Calculated properties

monoclinic hafnia, Ta-N pair (Ta_Hf–N_O), charge +1, spin 1/2, on the O site with 3 Hf at a mean 2.08 Å, about C1 symmetry, nucleus: O with 1 Ta at 2.17 Å and 3 Hf at 2.18 to 2.29 Å, 2.85 Å from the atom with the most spin
functional: PBEsol on HSE06 geometries
remark: this charge is never the stable one
a_iso(¹⁷O): -5.64 MHz
axial component of the ¹⁷O hyperfine tensor, (A∥ − A_iso)/2: -4.19 MHz
electric quadrupole interaction constant eQV_zz/h of O-17: -1.61 MHz
Voronoi atomic spin population ρ: 0.026 electrons

(CH3)2NNH2* → N(CH3)2* + NH2* on Ir(111) precovered with 7.8 Cl atoms/nm², lateral cell area: 1.03 nm²
functional: RPBE//rev-vdW-DF2
remark: the barrier may be too high, as the path starts above the reactants' lowest state; the saddle has no imaginary mode on a rigid slab; the layer rearranges into a higher form than its reference, and a lower one may exist; the search may have missed a lower arrangement of the layer; the reactant is unbound in this method, so this means little
E_a from the adsorbed reactant: 1.59 eV